r2SCAN gives ZrTaAs [Pnma] an elastic constant (C11) of 283 GPa, an elastic constant (C12) of 148 GPa, an elastic constant (C13) of 90.4 GPa, an elastic constant (C22) of 251 GPa, an elastic constant (C23) of 119 GPa and an elastic constant (C33) of 318 GPa.

r2SCAN+rVV10 predicts that CsSrBrCl2 [P4/mmm] has a volume of 37.5 Å³ per atom.

r2SCAN+U gives CsCrP2O7 [P21/c] a bulk over shear modulus of 1.39, a longitudinal sound speed of 5.88 km/s, a transverse sound speed of 3.57 km/s, a mean sound speed of 3.94 km/s, a Debye temperature of 487 K and a minimum lattice thermal conductivity of 1.2 W/(m K).

r2SCAN predicts that Y3Mg3Pt2Ag [P-62m] has a states at Fermi level with spin-orbit coupling of 0.74 per eV per atom.